First-principles data

W2V (space group C2/m) | DFT (PBEsol) | elastic Debye temperature θ_D 366.0 K
YOBr (space group P4/nmm) | HSE06 hybrid DFT | calculated E_g 5.68 eV
IrFeSi2 (space group P4/mmm) | HSE06 hybrid DFT | average DOS within approximately ±0.2 eV of the Fermi level 0.324 states/eV per atom | mean magnitude of the group velocity on the Fermi surface 6.482 10⁵ m/s | G_H 82.30 GPa | Hill-averaged Young's modulus 224.1 GPa | single-crystal elastic constant C11 350.2 GPa | single-crystal elastic constant C12 237.2 GPa
ordered Mg0.25Cd0.75S (space group P3m1) | HSE06 hybrid DFT (remark: without LO-TO splitting) | highest-frequency Γ mode without LO–TO splitting 362 cm-1
NbNaTe2 (space group P-6m2) | PET-OMat-S (machine-learned potential) | formation energy from the elements -0.62 eV per atom
Au3K3H4F2 (space group Cm) | r2SCAN meta-GGA | hole effective mass (harmonic mean over directions) 1.955 m0 | G_H 3.05 GPa | Hill-averaged Young's modulus 8.40 GPa | isotropic Poisson ratio (VRH) 0.377 | polycrystalline longitudinal sound velocity 1.776 km/s
Na2CuSnCl6 (space group R3) | HSE06 hybrid DFT | calculated E_g 0.00 eV
ScLiSTe (space group Cc) | SevenNet-l3i5 (machine-learned potential) | lowest zone-center optical phonon frequency (negative if imaginary) 56.14 cm-1
PNO (space group Cc), +3% (001) biaxial strain | vdW-DF-C09 | volume per atom 12.2 Å³/atom
Li3SbS3Te (space group R3m) | DFT-LDA | volume per atom 27.5 Å³/atom
MoHfSi4C6 (space group Pmm2) | SCAN (remark: doubtful: it includes the strain energy of another functional's geometry) | formation energy from the elements -0.09 eV per atom
Sc3AlO6 (space group R3) | r2SCAN+rVV10 | calculated minimum direct band gap 5.039 eV